Computed values

At the TASK on r²SCAN geometries level, AlSb (F-43m) at a substitutional O doping level of 2.7×10²⁰ cm⁻³ (Sb-site dopant fraction x = 1.56%) (periodic array of neutral dopants, at the undoped r2SCAN+rVV10 lattice, site symmetry 3m, no spin-orbit coupling) (remark: not checked against measurements) shows a CB group velocity divided by that of the pristine host, corrected for supercell folding and taken at the level one electron per impurity atom would reach of 0.88, an unfolded CB spectral weight at EF assuming 1 e⁻ per dopant of 69 %, a relative O weight in conduction-band states at the one-electron-per-dopant filling level of 0.7 % and a fraction of the conduction band on the replaced host atom prior to doping, at the filling level for one electron per dopant of 0.9 %.
According to TASK on r²SCAN geometries, rutile GeO2 (P42/mnm) with Hf on 4.17% of the Ge sites (1.5×10²¹ cm⁻³) (periodic array of neutral dopants, at the undoped r2SCAN lattice, no spin-orbit coupling) (remark: not checked against measurements) has a CB group velocity divided by that of the pristine host, corrected for supercell folding and taken at the level one electron per impurity atom would reach of 0.94, an unfolded CB spectral weight at EF assuming 1 e⁻ per dopant of 94 %, a relative Hf weight in conduction-band states at the one-electron-per-dopant filling level of 0.8 % and a fraction of the conduction band on the replaced host atom prior to doping, at the filling level for one electron per dopant of 2.4 %.